DFT (r2SCAN) predicts that LaCo₉Ga₄ (I4/mcm, No. 140) has a net moment of 0.97 μB/atom.